Calculated properties

compound & symmetry & theory & result \\
\hline
CaNi$_2$Ge$_2$ & #139 & r2SCAN+rVV10, with independent particles & Im(ñ) of the film at 193 nm 1.77; n (film, λ = 193 nm) 1.74 \\
IrIn & #221 & r2SCAN, with independent particles & Im(ñ) of the film at 193 nm 2.21; n (film, λ = 193 nm) 2.46; thickness for OD 3 at 193 nm 46 nm \\
CaPd$_2$Au$_3$ & #191 & r2SCAN, with independent particles & Im(ñ) of the film at 193 nm 1.08; n (film, λ = 193 nm) 1.19 \\
Zr$_3$MnOs$_2$ & #164 & r2SCAN, with independent particles & Im(ñ) of the film at 193 nm 2.77; n (film, λ = 193 nm) 1.49; thickness for OD 3 at 193 nm 39 nm \\
Al$_3$Bi$_2$Te & #139 & r2SCAN, with independent particles & Im(ñ) of the film at 193 nm 2.39; n (film, λ = 193 nm) 0.89 \\
Sb$_5$S$_8$ & #216 & r2SCAN+rVV10, with independent particles & Im(ñ) of the film at 193 nm 1.99; n (film, λ = 193 nm) 1.20 \\
PdCu$_4$ & #84 & r2SCAN, with independent particles & Im(ñ) of the film at 193 nm 1.62; n (film, λ = 193 nm) 1.13 \\
NaCu$_3$Te$_2$ & #166 & r2SCAN with the gap of HSE06, with independent particles & Im(ñ) of the film at 193 nm 2.25; n (film, λ = 193 nm) 1.93 \\
Fe8Al2Si & R-3m & r2SCAN, with independent particles & Im(ñ) of the film at 193 nm 1.75; n (film, λ = 193 nm) 1.84; thickness for OD 3 at 193 nm 61 nm \\
SrZnBi2 & Cmcm & r2SCAN+rVV10, with independent particles & Im(ñ) of the film at 193 nm 1.97; n (film, λ = 193 nm) 0.75; thickness for OD 3 at 193 nm 58 nm \\
Hg$_2$SeS & #122 & r2SCAN, with independent particles & Im(ñ) of the film at 193 nm 1.23; n (film, λ = 193 nm) 1.88 \\
K$_3$Ca(BO$_3$)$_2$ & #12 & r2SCAN, with independent particles & Im(ñ) of the film at 193 nm 0.08; n (film, λ = 193 nm) 1.82 \\
LiTlIn2 & Fm-3m & r2SCAN+rVV10, with independent particles & Im(ñ) of the film at 193 nm 1.63; n (film, λ = 193 nm) 0.20; thickness for OD 3 at 193 nm 76 nm \\
Ba$_3$MgSi$_8$ & #155 & r2SCAN, with independent particles & Im(ñ) of the film at 193 nm 2.15; n (film, λ = 193 nm) 0.87 \\
Ti$_3$W$_{13}$ & #166 & r2SCAN, with independent particles & Im(ñ) of the film at 193 nm 3.44; n (film, λ = 193 nm) 1.33; thickness for OD 3 at 193 nm 31 nm \\
CsCl-type FeCo & - & r2SCAN, with independent particles & Im(ñ) of the film at 193 nm 1.44; n (film, λ = 193 nm) 1.08 \\